First-principles data

Ag₂GeSTe₂ in No. 36, under an applied pressure of 1 GPa
functional: GAM
remark: without LO-TO splitting
top optical phonon: 303 cm⁻¹

ZrTeS4 in P2/m
functional: MGGAC
remark: doubtful
mean electron mass: 0.39 electron masses

tin disulfide in No. 58, using the PbS₂ cell parameters
functional: HSE
computed band gap: 0.8 eV
measured: unstrained SnS2 (berndtite, P-3m1): band gap 2.1 eV

Ca₂HgPb in No. 225, using the Ca₂HgGe cell parameters
functional: MACE-MPA-0 (machine-learned potential)
remark: without LO-TO splitting
top optical phonon: 189 cm⁻¹

silver telluride in No. 194
functional: LDA
lowest optical phonon at the zone centre (negative if imaginary): 28.65 cm⁻¹

ZrVI6 in P-31m
functional: rVV10
remark: not the ground state
lowest optical phonon at the zone centre (negative if imaginary): 42.49 cm⁻¹

BaHfN2 in P4/nmm
functional: LDA
energy of formation: -1.6 eV per atom

CaPbRh₂Tl in No. 107, under an applied pressure of 5 GPa
functional: SevenNet-0 (machine-learned potential)
remark: doubtful: it relaxed to a cell whose proportions differ from the given one's by over 8%
lowest optical phonon at the zone centre (negative if imaginary): 57.62 cm⁻¹

AgSSeY in No. 160
functional: TPSS
energy of formation: -1.3 eV per atom

AuHf₄Rh in No. 123
functional: PET-MAD-S 1.6 (machine-learned potential)
volume: 20 Å³ per atom

normal spinel magnesium aluminate, (110)-plane biaxial strain: -3%, cell clamped out of plane
functional: HSE
computed smallest direct gap: 7.717 eV

BaGa₂Si₂Sr in No. 99
functional: GGA-PBEsol
resistivity times mean free path, ρλ (along c): 75.76 10⁻¹⁶ Ω m²